With ωB97M-V//ωB97X-D3(BJ), we obtain for the gas-phase dissociation YH(NMe2)2⁻ → YH(NMe2)⁻ + NMe2 (remark: not checked against measurements) a reaction energy for dissociation at 0 K of 3.31 eV.
With r²SCAN+rVV10, we obtain for the reaction Si3H8(g) → Si3H7* + H* (dissociative adsorption) at neighbouring atoms of two dimers in one row (bare Ge and bare Ge) on bare germanium (001) wafer surface, 2×1 reconstructed (cell cross-section 2.56 nm² parallel to the surface) (remark: not checked against measurements) a precursor-state adsorption energy before reaction (negative = bound) of -0.79 eV and an energy of reaction, from isolated reactants to product of -1.81 eV.